Compound & Space group & Case & Method & Remark & E_f [eV] \\
\hline
NbW5Mo2 & I4/mmm & neutral tungsten vacancy defect (VW) (next to 8 W), 32 atoms per supercell, pure elements as reference & SG4 & doubtful: it includes the strain energy of another functional's geometry & 4.52 \\
Sr2Ir4ZnSn3 & P-4m2 & neutral iridium on the tin site (IrSn) (4-fold site), 30 atoms per supercell, pure elements as reference & r2SCAN+D3(BJ)-ATM & - & 1.44 \\
NbCoNiAl & F-43m & neutral niobium vacancy defect (VNb), 32 atoms per supercell, pure elements as reference & optB88-vdW & doubtful: it includes the strain energy of another functional's geometry & 0.47 \\
Mg3IrZn8 & Cm & neutral carbon in an interstitial position (C_i), 36 atoms per supercell, pure elements as reference & DFT-LDA & doubtful: it includes the strain energy of another functional's geometry & 3.03 \\
TiNiC & P-62m & neutral C vacancy (next to 3 Ni and 6 Ti), 27-atom cell, from the pure elements & r²SCAN & - & 2.60 \\
Ca3Ir4Ge4 & I-43m & neutral germanium on the iridium site (GeIr), 33 atoms per supercell, pure elements as reference & GGA-PBEsol & - & 1.29 \\
Ga3Al3P4As2 & Cm & neutral aluminum vacancy defect (VAl) (next to 3 As and 1 P), 36 atoms per supercell, pure elements as reference & r²SCAN & - & 4.59 \\
Y8Si5As & I-4 & neutral arsenic on the silicon site (AsSi) (site 1 of 2), 28 atoms per supercell, pure elements as reference & r2SCAN+rVV10 & - & -1.50 \\